Calculated properties

GeO6Sc2Zn [R3] (shear strain of +3.6% between the [11-20] and [1-100] directions) was studied in DFT-HSE06, where its calculated E_g (direct) equals 5.271 eV.

Within DFT-PBEsol, TiSn3S8 [R-3m] is found to have an enthalpy of formation of -0.62 eV/atom.

Ti4IrZn3 [P4/mmm] was studied in DFT-PBEsol, where its min. optical phonon freq. at Γ (imag. as negative) equals 27.76 cm^-1.

CaCuF6 [R-3] (-0.8% isotropic strain within the (0001) plane) was studied in DFT-HSE06, where its volume equals 13.8 Å^3/atom.